Computed values

| Crystal | Case | Functional | Remark | Gibbs free energy of the product complex relative to the separated reactants at 25 °C [kJ/mol] |
|---|---|---|---|---|
| the aqueous cleavage of the Hf-O bond of Hf(OH)3-OY(OH)2(H2O) (a cluster model of doped or mixed HfO2) by acid hydrolysis with H3O⁺ | 3 further explicit waters, etchant at 1 mol/L, hydrolysis | LC-ωPBE-D3(BJ)/SMD//B3LYP-D4 | this method missed its lab check; a structure keeps a stray imaginary mode; includes the metal's uptake of water; the metal may hold too few waters; forms with a further bridge, which can be much lower, were left out | -125.8 |
| the aqueous cleavage of the Si-N bond of Si(NHSiH3)(NH2)2-NHSiH3 (a cluster model of silicon nitride) by water | 3 further explicit waters, in pure water, associative path | r²SCAN-D4/SMD//B3LYP-D4 | this method missed its lab check | -41.1 |